DFT results

* atomic oxygen on a Hf monolayer on Nb/Hf(0001): HSE06 (free layers: 2, k points: 18, layers: 4) (remark: may be unconverged) change in work function at 1/4 ML -0.24 eV
* oxygen on a monolayer of Co on Rh(111) at -4% strain: r2SCAN (free layers: 2, k points: 16, layers: 4) (remark: may be unconverged) change in work function at 1/4 ML 0.48 eV